Computed values

Within TM, the (100) surface of BaAu3Si [I4mm] (9.3 Å film) is found to have an E_vac − EF of 3.56 eV.

Within HSE12s, AlLa2Mg(110) [Fm-3m, cubic] (slab thickness = 13.5 Å) is found to have an E_vac − EF of 3.36 eV.

Within vdW-DF-cx, a (10-11) film of CoPt4 (about 7 Å thick ({733} on the underlying cubic axes)) is found to have an E_vac − EF of 5.48 eV.

Within BEEF-vdW, WTi(110) [Cmme, orthorhombic] (slab thickness = 5.1 Å) is found to have an E_vac − EF of 4.01 eV.